Calculated properties

At the r2SCAN level, O<sub>6</sub>Re<sub>2</sub>W (space group P4<sub>2</sub>/mnm, no. 136) shows a density of 11.07 g/cm3, an energy relative to the most stable decomposition products of 160 meV atom⁻¹, an atomization energy per atom of 6.10 eV per atom and a DOS at E<sub>F</sub> of 0.30 per eV per atom.

At the r2SCAN level, MnSc2N2 (space group I4/mmm) shows a formation energy per atom of -1.63 eV per atom.

At the r2SCAN+rVV10 level, TiSrTl2S4 (space group P2_12_12, no. 18) shows a formation energy per atom of -1.34 eV per atom.

At the r2SCAN level, Co<sub>3</sub>S<sub>4</sub>Zn (space group P3m1, no. 156) shows a largest local moment of 2.25 μB, a μ<sub>0M</sub> of 0.00 T and an energy gain of the FM state over the most stable alternative spin configuration of -152 meV per magnetic atom.

At the r2SCAN level, the (110) surface of V2C (space group P42/mnm) shows a surface energy of 2.99 J m⁻².

Experiment gives CdTe (phase not stated) a band gap of 1.5 eV (rounded value). According to r2SCAN+rVV10, cadmium(II) telluride (space group P4<sub>2</sub>/mnm, no. 136) has a theoretical E<sub>gap</sub> of 1.31 eV.

According to r2SCAN's bands fitted to HSE06's (with spin-orbit coupling), Au<sub>3</sub>O<sub>6</sub>Sc (space group P-1, no. 2) (temperature: 900, bands: hse06, carriers: electrons, doping: 19) has a band-gap energy of the bands employed, from HSE06 with spin-orbit coupling (SOC) of 2.52 eV.

At the G0W0 with spin-orbit coupling level, TlNbO3 (space group R3m) shows a theoretical E<sub>gap</sub> of 2.62 eV.

According to HSE06, ordered Rb0.75Li0.25Br (space group P4/nmm) has a theoretical smallest direct gap of 5.34 eV.

According to r2SCAN+rVV10, As<sub>2</sub>Nb<sub>2</sub>Te<sub>2</sub>Ti (space group P-3m1, no. 164) (remark: the magnetic order is undecided) has a largest local moment of 0.41 μB, a μ<sub>0M</sub> of 0.06 T, an absolute DOS spin polarization at E<sub>F</sub> of 11 % and an energy gain of the FM state over the most stable alternative spin configuration of 1 meV per magnetic atom.

According to r2SCAN+rVV10, MgO<sub>2</sub>Zn (space group Pnma, no. 62) has a magnetization M of 0.00 Bohr magnetons per atom.

At the r2SCAN+rVV10 level, GaPt<sub>3</sub>Zn<sub>2</sub>(100) surface (space group Pmmm, no. 47) shows a surface energy of 1.71 J m⁻².

At the r2SCAN+U level, iron dioxide (space group I-42d, no. 122) shows a bulk modulus B of 21 GPa.

At the linear response in r2SCAN level, BSi<sub>2</sub>Ti<sub>6</sub> (space group P-62m, no. 189) (spin-orbit: if heavy) shows a λ<sub>e</sub>-ph of 0.20.

According to Meep, on r2SCAN, Be<sub>4</sub>Co<sub>3</sub>Ru (space group Fmm2, no. 42) (gap: HSE06, wavelength: 248, period: 100, width: 30, height: 150) has an extinction ratio of the wire-grid polariser at a wavelength of 248 nm of 19.7 dB and a 248 nm transmittance as a wire-grid polarizer of 43 %.

According to linear response in r2SCAN, TmS (space group Fm-3m) has a λ<sub>e</sub>-ph of 0.76.

According to optB86b-vdW, Ag<sub>2</sub>Bi<sub>4</sub>O<sub>7</sub> (space group Cc, no. 9) has a V/N of 16.7 Å³/atom.

At the r2SCAN level, Ge5P6 (space group C2/m) (temperature: 300) shows a r2SCAN BTE lattice thermal conductivity along c at room temperature of 10.41 W/m-K.

According to Boltzmann equation in the hybrid HSE06, caesium orthovanadate (space group Pnma, no. 62) (temperature: 300) has a mean phonon Γ/ω (HSE06, 300 K) of 24.8 %.

At the HSE06 level, Al<sub>2</sub>B<sub>2</sub>O<sub>7</sub>Sr (space group R-3c, no. 167) shows a theoretical smallest direct gap of 6.42 eV.

According to HSE06+D3, AsBiO<sub>3</sub> (space group P2<sub>1</sub>/c, no. 14) has a magnetization M of 0.00 Bohr magnetons per atom.

According to r2SCANh, cubic germanium(II) telluride has a magnetization M of 0.00 Bohr magnetons per atom.

According to r2SCAN, Ag<sub>3</sub>Ge<sub>2</sub>P<sub>6</sub>PbSi<sub>2</sub> (space group Fmm2, no. 42) has a formation energy per atom of -0.12 eV per atom.

At the r2SCAN level, AlInO<sub>3</sub> (space group Pnma, no. 62) shows a modulus of elasticity in shear of 74 GPa and a Young's modulus of elasticity of 192 GPa.

According to r2SCAN+rVV10, CsGeMgRbTe<sub>4</sub> (space group C2, no. 5) has an energy relative to the most stable decomposition products of 25 meV atom⁻¹.

According to PBEsol, TcBe (space group Pmma) has a magnetization M of 0.00 Bohr magnetons per atom.

According to r2SCAN+DMFT at 600 K with no U on the anions, paramagnetic, at long wavelengths, double perovskite MnNiO<sub>6</sub>Tl<sub>2</sub> (double counting: following, bands: r2scan, kelvin: 600, wavelength: 633) has a DMFT refractive index n in the long-wavelength limit of 3.18.

At the r2SCAN+rVV10 level, NiP<sub>4</sub>Pd (space group P-1, no. 2) shows a magnetization M of 0.00 Bohr magnetons per atom.

At the r2SCAN+rVV10 level, Ge<sub>2</sub>SSe(10-14) surface (space group R3m, no. 160) shows a surface energy of 0.36 J m⁻².

At the AMSET (on r2SCAN's bands) level, chalcopyrite silver aluminium diselenide (wavelength: 355, thickness: 2000, diameter: 80, bias: 5, gap: HSE06, bands: semilocal) shows an electron mobility (μ<sub>e</sub>) in the PD of 312.6 cm² V⁻¹ s⁻¹ and a hole mobility in the photodiode of 16.2 cm² V⁻¹ s⁻¹.

At the r2SCAN level, Mg<sub>8</sub>Mn<sub>2</sub>Ni<sub>3</sub>O<sub>13</sub>(103) surface (space group P1, no. 1) shows a surface energy of 1.02 J m⁻².

At the PBEsol level, N<sub>2</sub>ScZr (space group R-3m, no. 166) shows a modulus of elasticity in shear of 165 GPa and a Young's modulus of elasticity of 402 GPa.